Calculated properties

Ge2Bi2S5 (P3m1), P3m1 order with 21% unlike pairs
functional: rev-vdW-DF2
ΔE relative to the P-3m1 ordered structure (29% unlike pairs): 48.83 meV/atom

HfTiAsB (P6₃mc, #186)
functional: revTPSS
volume: 15.2 Å^3/atom

Pb2Lu2O5 (P4/mmm)
functional: PBEsol
remark: without LO-TO splitting
highest optical phonon frequency at Γ: 732 cm⁻¹

WPtNi6 (P4/mmm)
functional: HSE06
average DOS within approximately ±0.2 eV of the Fermi level: 0.333 states/eV per atom

NiNbGe₂ (P4/nmm, #129), spins alternating (001) planes
functional: PBEsol
net magnetic moment μ: 0.00 μ_B/atom

PtNi₂ (P-3m1, #164)
functional: PBEsol+SOC
average DOS within approximately ±0.2 eV of the Fermi level: 1.577 states/eV per atom
maximum atom-resolved spin moment: 0.702 μ_B
max. abs. orbital moment on a single atom: 0.057 μ_B

NbWIrCu (Pmm2, #25)
functional: HSEsol
average DOS within approximately ±0.2 eV of the Fermi level: 0.471 states/eV per atom
mean magnitude of the group velocity on the Fermi surface: 5.395 10⁵ m/s

Sc3Ga2Al2N7 (R3m), +2.4% uniaxial strain along [11-20]
functional: r²SCAN+D3(BJ)-ATM
mh* (harmonic average over directions): 0.559 m_e
strain energy: 6.615 meV/atom
uniaxial stress σ (positive in tension): 8.755 GPa